Calculated properties

| crystal | symmetry | case | method | remark | result |
|---|---|---|---|---|---|
| single gas-phase pair of neutral Lu and Pb atoms | - | lowest state found, E(AB) − E(A) − E(B) | scalar-relativistic CCSD(T) | not checked against measurements | interatomic potential at 1 Å 330.2 eV; interatomic potential at 1.1 Å 212.3 eV |
| amorphous In-Ga-Zn oxide (In:Ga:Zn = 5:1:6) | - | Zn atom (bonded to 4 O; 2.38 Å from the defect) at interstitial H (charge -1; as a hydroxyl; nearest metals Zn at 2.4 Å, Zn at 2.4 Å, In at 2.6 Å, In at 2.7 Å and Ga at 3.1 Å) | r2SCAN meta-GGA | not checked against measurements; a learned potential made the glass; it may ionize in a larger cell; metals trap two of the electrons, and in HSE06 such forms are almost never as stable as charge +1; without the cell's charged background, about 0.2 eV higher per unit of positive charge; with the core hole its sign may differ | initial-state contribution to the Zn 1s binding energy shift from the average over Zn atoms in the defect-free film 0.08 eV; Zn 1s binding energy shift without final-state effects, relative to the same atom in the absence of the defect 0.12 eV |
| bare Ge(100), with buckled dimers (p(2×2)) | - | surface Ge atom (bonded to 3 Ge, and to O of the adsorbate; 0.7 Å below the adsorbate-free surface's top heavy atom) beside intact adsorbed H2O, coverage 0.78 per nm² | r2SCAN+rVV10 | - | length of the shortest germanium–germanium bond 2.46 Å; longest Ge–Ge bond length 2.55 Å; r(Ge_surf–O_ads) 2.21 Å |
| Ni3Si | Pm-3m | S trapped at a vacancy of Ni | PBEsol on rescaled r2SCAN geometries | not checked against measurements; the small cell strains the interstitial, raising its energy | log10 of the vacancy concentration per host atom required to trap 50% of the S at 100 °C -50.1; log10 of the vacancy concentration per host atom required to trap 50% of the S at 400 °C -28.2; log10 of the vacancy concentration per host atom required to trap 50% of the S at 800 °C -18.0 |
| gaseous TiF4(NH3) | - | name: amminetetrafluorotitanium | G0W0@ωB97X-D3(BJ)//ωB97X-D3(BJ) | not checked against measurements | ionisation energy of occupied level 7, counted from the highest, degenerate levels grouped 18.6 eV; ionisation energy of occupied level 8, counted from the highest, degenerate levels grouped 29.7 eV; ionisation energy of occupied level 9, counted from the highest, degenerate levels grouped 35.5 eV; ionisation energy of occupied level 10, counted from the highest, degenerate levels grouped 36.1 eV |
| monoclinic HfO2 | P21/c | C on O's site next to Sr on Hf's site, in its lowest form at each charge | DD-r2SCAN | the pair may not be bound; the supercell may bias an open shell's anisotropy; not checked against measurements | lowest eigenvalue of the elastic dipole tensor in charge state -3, with the Fermi level at the VBM (positive for lattice expansion) 22.7 eV; intermediate principal double-force moment of the defect (elastic dipole, positive = expansive), charge -3, Fermi level at the top of the valence band 29.7 eV; highest elastic dipole principal value for the defect with charge -3, Fermi level at the top of the valence band (expansion positive) 39.8 eV |
| single Sc_Ru defect on a site 2.3 Å under the stepped (10-15) surface of Ru | - | - | rev-vdW-DF2 | this method missed its lab check on pure metals | substitution energy E_sub (Sc on the Ru site, elemental solid reference states) -0.76 eV; seg. energy (ref. like site at depth 3.9 Å, negative favors this site) -0.21 eV |
| cubic diamond (carbon) | - | Sn(C)–v(C) complex, minimum-energy configuration at every charge state | HSE06 hybrid DFT | - | ΔV_rel (q = -1, E_F = E_V) 10.7 Å^3; defect relaxation volume in charge state -1 at E_F = E_CBM 9.9 Å^3; biaxial strain coefficient of the defect formation energy ((001) plane, tensile positive), lowest value over all orientations, charge state -1, Fermi energy at the valence-band edge -582 meV/%; largest (most positive) strain derivative of the formation energy among defect orientations, (001) biaxial tension, charge state -1, Fermi level at the valence band maximum -540 meV/%; strain derivative of the defect formation energy for uniaxial stress along [110] (tensile strain positive), charge state -1, E_F at the VBM, minimum over defect orientations -460 meV/%; strain coefficient of the formation energy (tension positive) for uniaxial loading along [110] with free lateral relaxation, most positive over orientations, charge -1, Fermi level at E_V -116 meV/% |
| short-circuit capacitor model of (001) ZrO2 in the monoclinic P21/c structure, contacted on both sides by RuO2(100) with O termination | - | 8 cation planes thick, clamped to the polar phase's lattice, twofold axis a along the polar phase's long axis, rutile RuO2 strained to fit the film, abrupt single-domain model | r2SCAN+rVV10 | not checked against measurements; an electrode reconstructed; an energy is sensitive to spin; an electrode reconstructed in the reference capacitor; the film didn't stay polar in the reference capacitor | energy relative to the same capacitor with a film that started polar 32 meV per formula unit |
| α-cristobalite SiO2(101) with 4.9 single Si-OH groups per nm² | - | reaction O-Co(MeCp)* + H2O → O-Co(OH)* + MeCpH (co-reactant's ligand exchange; following O-H* + Co(MeCp)2 → O-Co(MeCp)* + MeCpH; the grafted Co is bonded to one O and one OH of the surface), 1.63 nm² surface cell | r2SCAN+rVV10 | the reference surface relaxed to a lower form | product-state bond length of the newly formed Co–O bond 1.81 Å; product-state bond length of the newly formed H–O bond 0.97 Å |
| amorphous-phase Ti48W12N40 | - | amorphized by a melt-quench cycle | r2SCAN on PBEsol geometries | a learned potential made the glass | D(E_F) 0.46 states/(eV atom) |
| near-interfacial arsenic vacancy in the HfO2/GaAs(110) system | - | 3.1 Å into the GaAs from interface 1, the upper (110) face of GaAs against HfO2, site bonded to 4 Ga | r2SCAN meta-GGA | one site in one model; the defect moves or rebonds away from this site; not converged with the cell's size; the same calculation in HSE06 missed its lab check | E(-1/-3) − E_V, with E_V of GaAs 0.83 eV |
| Cl at the Σ5 symmetric tilt GB in bcc W with boundary plane (310) and tilt axis [001] | - | W-site substitution, solute areal density 3.15 nm⁻² | PBEsol + Landauer transport | the same calculation in r2SCAN missed its lab check on pure metals' clean boundaries; the solute changed the boundary's structure; may not be converged | segregation-induced change in GB specific resistance 0.41 fΩ m²; specific resistance 1.44 fΩ m²; mean electron reflection probability 57.8 %; conductance per area from the Landauer formula 0.4018 ×10¹⁵ S/m² |
| monoclinic zirconia | P21/c | Pd(Zr) center, overall spin moment 2 μB when the defect charge is +2, 1 μB when it is +1, metastable arrangement when it is +2 | HSE06 hybrid DFT | the same atoms are lower as another defect | ΔQ in the one-dimensional configuration coordinate diagram (+2/+1) 2.55 amu^½ Å; maximum atomic displacement between charge states +2 and +1 0.15 Å |
| HfO2/SiO2 on Si0.5Ge0.5(001) strained to Si | - | Si atom (bonded to 1 F at 1.60 Å, 1 O at 1.62 Å, 1 Si at 2.32 Å and 1 Ge at 2.37 Å; bonded to the added F; 0.5 Å into the Si0.5Ge0.5 from the Si0.5Ge0.5/SiO2 interface at the channel's lower face) at a Si dangling bond (backed by one Ge, one O and one Si) with added F (charge 0; 0.2 Å into the amorphous SiO2 from the Si0.5Ge0.5/SiO2 interface at the channel's lower face) in a stack | PBEsol ΔSCF on HSE06 geometries | atoms' shifts narrowly missed their lab check; one small model of the interface; the alloy is an ordered stand-in; the frozen core made Si's shifts 12% too large in test molecules | ΔBE(Si 2p) vs. the interior average of defect-free Si0.5Ge0.5 1.64 eV; Si 2p ΔBE (initial-state part, ref. mean BE inside Si0.5Ge0.5 without the defect) 0.86 eV; Si 2p final-state shift vs. the average peak position in the interior of the pristine Si0.5Ge0.5 0.78 eV |
| initially bare α-Al2O3(0001), after adsorbing 7.3 HF per nm² | - | 1.37 nm² cell | r2SCAN+rVV10 | a rebuilt layer, which a real surface needn't reach | average Bader charge before modification on lifted surface O bonded to 1 added H -1.71 e; Bader charge after modification (mean), lifted surface O bonded to 1 added H -1.47 e |
| V_O–N pair near the amorphous HfO2/1L WS2 heterointerface | - | a-HfO2 side of interface 1, d = 1.1 Å | HISS | one site in one model; the same calculation in HSE06 missed its lab check | Fermi level at the +1/-1 charge-state crossover, relative to the monolayer WS2 VBM 1.81 eV |
| a-InGaZnO (In:Ga:Zn = 1:4:1) | - | Zn atom (bonded to 4 O; 3.63 Å from the defect) at interstitial H (charge -1; as H on metal; nearest metals Zn at 1.7 Å, In at 1.8 Å, Ga at 2.8 Å, Ga at 2.9 Å and Ga at 3.4 Å) | r2SCAN meta-GGA | not checked against measurements; a learned potential made the glass; usually not the lowest form at this charge; without the cell's charged background, about 0.2 eV higher per unit of positive charge; with the core hole its sign may differ | initial-state contribution to the Zn 1s binding energy shift from the average over Zn atoms in the defect-free film -0.39 eV; Zn 1s binding energy shift without final-state effects, relative to the same atom in the absence of the defect 0.12 eV |
| gas-phase dissociation TiCl3(hmds) → TiCl2(hmds) + Cl | - | hmds: bis(trimethylsilyl)amido | PBE0-D3(BJ)//ωB97X-D3(BJ) | not checked against measurements | BDE(0 K) 3.90 eV |
| the aqueous cleavage of the Y-O bond of YCl2(H2O)-OY(OH)2(H2O) (a cluster model of Y2O3) by H2O2 (keeping its O-O bond) | - | 3 further explicit waters, etchant at 1 mol/L, a path on which the metal first binds the new group | ωB97M-V/SMD//B3LYP-D4 | this method missed its lab check; includes the metal's uptake of water; the metal may hold too few waters; forms with a further bridge, which can be much lower, were left out | electronic energy of the first transition state (Y-O bond formation) relative to the separated reactants -157.1 kJ mol⁻¹; electronic energy of TS3 (Y–O bond cleavage and H transfer) relative to separated reactants -141.8 kJ mol⁻¹ |
| threefold-coordinated Si with two C and one O neighbours near the SiO2/3C-SiC(001) interface | - | 0.8 Å into the 3C-SiC from interface 1, total charge 0, reaction: Si• + H2 → Si-H + H | HSE06 hybrid DFT | one path at one site in one model; may include a change elsewhere in the stack; the reactants have a lower arrangement; the products have a lower arrangement; this method missed its lab check | reaction energy, ΔE 0.65 eV |
| HCOOH* → COOH* + H* on acac-precovered Mo(110) (2.3 acac/nm²) | - | 1.75 nm² cell, acac: acetylacetonate | harmonic transition-state theory on optB88-vdW//rev-vdW-DF2 | the same calculation in rev-vdW-DF2 missed its lab check on clean surfaces' barriers; the layer has a lower arrangement that the search missed; any barrier to entering the layer is left out; the saddle is mainly another motion than the bond's breaking | log₁₀ of the reaction probability per gas-surface collision at 300 °C, without blocking by the layer 0.0 |
| first transition state in the aqueous oxidation of the Ge-Ge bond of Ge(GeH3)(OH)F-GeH3 (a cluster model of germanium) by peracetic acid | - | 3 further explicit waters, etchant at 1 mol/L, multistep oxidation; at this point: Ge-O forms and 3 H transfers | ωB97M-V/SMD//B3LYP-D4 | - | Wiberg bond order (WBO) of the germanium–germanium bond to the leaving group 0.93; IAO partial charge of the central Ge 0.94 e; partial charge on the leaving germanium from intrinsic atomic orbital analysis 0.26 e; WBI(Ge–O, forming) 0.21 |
| gallium arsenide | - | Mg(Ga)–v(As) complex, charge +1, spin 1/2, about C3v symmetry, nucleus: As with 4 Ga at 2.43 to 2.49 Å, 2.43 Å from the atom with the most spin, mean of 3 alike | HSE06 hybrid DFT | this charge is never the stable one; not fully relaxed; the isotropic part lacks core polarization; in a test radical the isotropic part was over 25% off the all-electron value | smallest-magnitude principal value of the ⁷⁵As hyperfine tensor -4.92 MHz; ⁷⁵As hyperfine principal component A_2 (ordered by magnitude) -6.65 MHz; principal HFCC A(⁷⁵As), greatest in magnitude 10.7 MHz |
| In2O3 in the amorphous state | - | O atom (neighbours In at 2.20 Å (which has 4 O), In at 2.23 Å (6 O), In at 2.32 Å (5 O), In at 2.42 Å (5 O); 2.43 Å from the defect) at an O vacancy holding one H (charge +1; as H on metal; the missing O was bonded to 3 In; nearest metals In at 2.1 Å, In at 2.2 Å, In at 2.3 Å, In at 3.1 Å and In at 3.2 Å) | LAK on r2SCAN geometries | such values missed their lab check; a learned potential made the glass; the sign means little, as η is near 1 | oxygen-17 quadrupolar coupling C_Q 2.18 MHz; asymmetry parameter η of the electric field gradient tensor 0.85 |
| reactant complex of the gas-phase protolysis Pt(acac)2 + H2O2 → Pt(acac)(OOH) + Hacac | - | singlet; Hacac: acetylacetone (enol), acac: acetylacetonate | ωB97X-D3(BJ) | - | S − ΣS(free reactants) at 298 K, 1 bar -144.0 J/(mol K); Hirshfeld fragment charge (first reactant) 0.15 e |
| non-crystalline SiOₓ of composition x = 1.75 (Si40O70 cell) | - | reaction Si-Si + HCl → Si-Cl + H-Si of one molecule with one Si-Si bond, single reaction site chosen for low E_TS, 2.35 Å bond, first shell of attacked Si: 3 O and 1 Si, of leaving Si: 3 O and 1 Si, θ at the leaving atom = 102°, 103° and 132° relative to the bond | PBE0-D3(BJ) on r2SCAN+rVV10 geometries | barely checked against measurements; the glass is a bond-switching model; probably about 0.2 eV too low, to judge by coupled cluster on molecules; the highest of 2 saddles | TS energy (relative to the isolated molecule and bare glass) 1.12 eV; transition-state energy above the molecule's lowest state beside the bond 1.46 eV |
| gallium nitride | - | B(Ga)–B(Ga) complex, charge +1, C1 symmetry, local vibrational mode: the highest of 13 found about its light atoms | PBEsol at r2SCAN's lattice | further local modes may be missing | wave number within the harmonic approximation 942 cm-1 |
| amorphous gallium-zinc oxide (2:1 Ga:Zn) | - | O atom (neighbours Ga at 1.87 Å (which has 4 O), Ga at 1.89 Å (4 O), Ga at 2.15 Å (5 O)), pristine, quenched model 5, 1 eV broadening, energies calibrated against the measured ZnO peak | r2SCAN with half a core hole | not checked against measurements; a learned potential made the glass | oxygen K-edge photoabsorption cross section at peak 1 of 3 1.05 Mb; cross section at the 2nd of 3 maxima in the O K-edge NEXAFS 1.26 Mb; O K-edge absorption cross section at the 3rd of 3 peaks 0.91 Mb |
| β-silicon nitride | - | Si(N)–H(i) complex, N site, CN = 3 (Si), d_avg = 1.74 Å, M = 1 μB (q = -1), 0 μB (q = -2), metastable at q = -2 | r2SCAN meta-GGA | one charge is never the lowest (negative U); the pair isn't bound at some charges | ΔQ in the one-dimensional configuration coordinate diagram (-1/-2) 2.71 amu^½ Å; maximum atomic displacement between charge states -1 and -2 0.38 Å |
| WC | P-6m2 | Re on W's site, rich limits set by the pure elements or spontaneous vacancies, ignoring other compounds | r2SCAN meta-GGA | not checked against measurements | solution energy of Re under W-rich conditions, relative to bulk Re 0.07 eV; solution energy of Re under C-rich conditions, relative to bulk Re -0.39 eV |
| cristobalite-like germanium diselenide | I-42d | Au(Ge) center, Δμ_i = 0 for all elements, relative to the elemental phases | HSE06 hybrid DFT | not checked against measurements | formation energy E_f of the defect with charge -3 for a Fermi level at the top of the valence band 7.54 eV |